A C atom (bonded to 3 H and C; one of 4 alike) of intact adsorbed Si(OEt)4 on clean Ge(100)-p(2×2) surface with asymmetric dimers (coverage = 0.78/nm2) was studied in HSE06 ΔSCF on r2SCAN+rVV10 geometries (remark: its lab check passed, but had no case like this), where its C 1s core-level binding energy (CLBE, from the surface's pre-adsorption vacuum level, aligned to one measured peak) equals 289.93 eV.
A C atom (in CH3; bonded to 3 H, and to 2 Hf of the surface) of reacted AlMe2(OiPr) (split into C4H10AlO (on Hf and O) and CH3 (on Hf)) on pristine monoclinic HfO2(001) (coverage = 0.95/nm2) was studied in PBEsol ΔSCF on r2SCAN+rVV10 geometries (remark: its lab check passed, but had no case like this; the surface is metastable, as it has a lower form; other products may be lower), where its C 1s core-level binding energy (CLBE, from the surface's pre-adsorption vacuum level, aligned to one measured peak) equals 288.82 eV.
Within PBEsol ΔSCF on r2SCAN+rVV10 geometries, a C atom (bonded to 2 H and 2 C; C-C 1.51 to 1.52 Å) of intact adsorbed BuNH2 on bare W(110) (coverage 0.88 per nm²) (remark: its lab check passed, but had no case like this) is found to have a binding energy of the C 1s photoemission line (zero at the Fermi level, calibrated using one measured line) of 284.87 eV.
Within PBEsol ΔSCF on r2SCAN+rVV10 geometries, a C atom (in C2H6Al; bonded to 3 H and Al; one of 2 alike) of the adsorbed product of the step O-H* + AlMe3 → O-AlMe2* + CH4 on alpha-quartz SiO2(0001) bearing 9.7 geminal silanol groups per square nanometer (coverage = 0.70/nm2) (remark: its lab check passed, but had no case like this; the product may have lower forms) is found to have a C 1s core-level binding energy (CLBE, from the surface's pre-adsorption vacuum level, aligned to one measured peak) of 288.67 eV.
Within r2SCAN ΔSCF on r2SCAN+rVV10 geometries, a C atom (bonded to 2 H and 2 C; one of 2 alike) of intact adsorbed BuPO3H2 on hydroxylated (001) face of anatase-phase TiO2 bearing 4.7 terminal OH groups per square nanometer (coverage = 0.78/nm2) (remark: its lab check passed, but had no case like this; the real surface's full reconstruction is left out) is found to have a C 1s core-level binding energy (CLBE, from the surface's pre-adsorption vacuum level, aligned to one measured peak) of 290.47 eV.
Within HSE06 ΔSCF on r2SCAN+rVV10 geometries, a C atom (bonded to 2 H, O and C) of intact adsorbed EtOH on clean α-Al2O3(1-102) slab (coverage = 0.82/nm2) is found to have a C 1s core-level binding energy (CLBE, from the surface's pre-adsorption vacuum level, aligned to one measured peak) of 292.42 eV.
Within r2SCAN ΔSCF on r2SCAN+rVV10 geometries, a C atom (in C2H6Al; bonded to 3 H and Al, and to Ti of the surface) of reacted AlHMe2 (split into C2H6Al (on Si and Ti) and H (on Si and Ti)) on clean C54-TiSi2(001) (coverage = 0.64/nm2) (remark: its lab check passed, but had no case like this; the thin slab distorts; the surface is metastable, as it has a lower form; other products may be lower) is found to have a binding energy of the C 1s photoemission line (zero at the Fermi level, calibrated using one measured line) of 284.31 eV.
Within HSE06 ΔSCF on r2SCAN+rVV10 geometries, a C atom (bonded to O and W; one of 3 alike) of intact adsorbed W(CO)6 on β-Si3N4 (0001) surface without adsorbates (coverage = 0.67/nm2) (remark: its lab check passed, but had no case like this; the surface is metastable, as it has a lower form) is found to have a C 1s core-level binding energy (CLBE, from the surface's pre-adsorption vacuum level, aligned to one measured peak) of 290.53 eV.
A C atom (in C4H10Al; bonded to 2 H, C and Al; one of 2 alike) of the adsorbed product of the step O-H* + AlEt3 → O-AlEt2* + C2H6 on hydroxylated hexagonal La2O3(0001) with a surface OH concentration of 10.0 × 10¹⁴ cm⁻² (coverage = 0.83/nm2) was studied in HSE06 ΔSCF on r2SCAN+rVV10 geometries (remark: its lab check passed, but had no case like this; one of several forms of this termination; the surface is metastable, as it has a lower form; the product may have lower forms; a little less sure, as it converged slowly), where its C 1s core-level binding energy (CLBE, from the surface's pre-adsorption vacuum level, aligned to one measured peak) equals 287.46 eV.
Within PBEsol ΔSCF on r2SCAN+rVV10 geometries, a C atom (bonded to H and 2 C, and to Ta of the surface; C-C 1.37 to 1.48 Å, C-surface Ta 2.82 Å; one of 4 alike) of intact adsorbed benzene on clean c-TaN(100) with a distorted structure (coverage = 0.65/nm2) (remark: its lab check passed, but had no case like this; the thin slab distorts; the surface is metastable, as it has a lower form; the slab is probably too thin, so it may be 0.4 eV off) is found to have a binding energy of the C 1s photoemission line (zero at the Fermi level, calibrated using one measured line) of 284.62 eV.
A C atom (in C5H5Ru; bonded to H, 2 C and Ru; one of 5 alike) of the adsorbed product of the step RuCp2 → Ru(C5H5)* + C5H5* on Ta(110) (clean surface) (coverage = 0.81/nm2) was studied in RPBE ΔSCF on r2SCAN+rVV10 geometries (remark: its lab check passed, but had no case like this; the product may have lower forms), where its binding energy of the C 1s photoemission line (zero at the Fermi level, calibrated using one measured line) equals 284.26 eV.
Within PBEsol ΔSCF on r2SCAN+rVV10 geometries, a C atom (bonded to 3 H and C; C-C 1.53 Å; one of 3 alike) of intact adsorbed SiH3(NiPr2) on clean (10-10)-oriented AlN surface (coverage = 1.08/nm2) (remark: its lab check passed, but had no case like this; at best metastable, as a reacted form is lower) is found to have a C 1s core-level binding energy (CLBE, from the surface's pre-adsorption vacuum level, aligned to one measured peak) of 290.61 eV.
A C atom (bonded to 3 H and Si) of intact adsorbed SiMeCl3 on Ru(0001) (clean surface) (coverage = 0.99/nm2) was studied in RPBE ΔSCF on r2SCAN+rVV10 geometries (remark: its lab check passed, but had no case like this; at best metastable, as a reacted form is lower), where its binding energy of the C 1s photoemission line (zero at the Fermi level, calibrated using one measured line) equals 284.74 eV.
A C atom (bonded to H, 2 C and Hf; one of 10 alike) of intact adsorbed HfCp2Cl2 on Co(0001) (clean surface) (coverage = 1.19/nm2) was studied in RPBE ΔSCF on r2SCAN+rVV10 geometries (remark: its lab check passed, but had no case like this; the hole is probably overscreened in this small cell; a charge-transfer final state, so the main line may lie higher), where its binding energy of the C 1s photoemission line (zero at the Fermi level, calibrated using one measured line) equals 285.04 eV.
Within HSE06 ΔSCF on r2SCAN+rVV10 geometries, a C atom (bonded to 3 H and C; C-C 1.49 Å) of intact adsorbed acetylacetone (enol) on hydrogen-free diamond(100) (2×1) symmetric-dimer surface (coverage = 0.99/nm2) (remark: at best metastable, as a reacted form is lower) is found to have a C 1s core-level binding energy (CLBE, from the surface's pre-adsorption vacuum level, aligned to one measured peak) of 290.37 eV and a ΔEB(C 1s) relative to the substrate line of -0.63 eV.
Within RPBE ΔSCF on r2SCAN+rVV10 geometries, a C atom (bonded to H and 2 C, and to Ir of the surface; C-C 1.48 to 1.51 Å, C-surface Ir 2.10 Å; one of 2 alike) of intact adsorbed (1,3-cyclohexadiene)(methylcyclopentadienyl)iridium on Ir(111) (clean surface) (coverage = 0.98/nm2) (remark: its lab check passed, but had no case like this; partly dissociated, with a bond stretched by over 18%) is found to have a binding energy of the C 1s photoemission line (zero at the Fermi level, calibrated using one measured line) of 283.66 eV.